Computed values

GW (G₀W₀@r2SCAN) run on rhombohedral Sc2CF2 (R-3m, no. 166) finished: calculated Eg = 2.19 eV
PBEsol+DMFT run on tetragonal LaRuOsSi2 (I-4m2, no. 119) finished: calculated Eg = 0.00 eV
HISS run on tetragonal Fe3B (I-42m, no. 121), +3% (001) biaxial strain, out-of-plane dimension fixed finished: calculated Eg = 0.00 eV
HSE06 run on Rb2SiH6 (Fm-3m), -3% biaxial strain in the (111) plane finished: calculated Eg = 3.22 eV
HISS run on monoclinic C4O2S4 (P2_1/c, no. 14), at 0.5 gigapascals finished: calculated Eg = 3.90 eV
HSE06 run on Cd2ZnSSe2 (Cmc21) finished: calculated Eg = 2.00 eV
PBEsol run on rhombohedral Si5CSn4 (R3m, no. 160), biaxially strained by +0.5% in the (11-20) plane finished: calculated Eg = 0.00 eV
HISS run on orthorhombic Nb3W6Ta2Mo (Immm, no. 71), at 1.5 gigapascals finished: calculated Eg = 0.00 eV
PBEsol+D3(BJ) run on tetragonal LiCd2GaS4 (I-4, no. 82), biaxially strained by +4.5% in the (001) plane finished: calculated Eg = 1.52 eV
LDA run on monoclinic Ca2BiNbO6 (C2/m, no. 12), -3% [010] uniaxial strain, lateral dimensions fixed finished: calculated Eg = 1.83 eV
HSE12s run on tetragonal LuGaH4F2 (I4/mmm, no. 139) finished: calculated Eg = 3.43 eV
PBEsol run on tetragonal Mg3Pt4Al (I4/mmm, no. 139) finished: calculated Eg = 0.00 eV
DSH run on tetragonal CuN3 (I4_1/amd, no. 141), at 4 gigapascals finished: calculated Eg = 2.43 eV; vs experiment: CuN3 (I41/a) at ambient pressure: band gap = 4.17 eV
PBEsol run on monoclinic Mg2PbSnSe4 (P2/m, no. 10) finished: calculated Eg = 0.42 eV
LDA run on Pd4Ag5 (C2/m), -0.75% biaxial strain in the (001) plane finished: calculated Eg = 0.00 eV
HSEsol+SOC run on rhombohedral Ta2W3Ti2 (R-3m, no. 166), in the Ta2W3Mo2 lattice finished: calculated Eg = 0.00 eV